DFT results

wurtzite ZnO (space group P63mc), C on Zn's site, charge +2, C relaxed off the site by HSE (remark: rough, as an atom is too loosely held to be harmonic) → C–O stretching force constant for the 3 nearest O atoms among the neighbors of C and of its initial site 30.2 eV/Å², stretching constant k(C–O) for the 4th nearest O among atoms neighboring C or its starting site -1.5 eV/Å²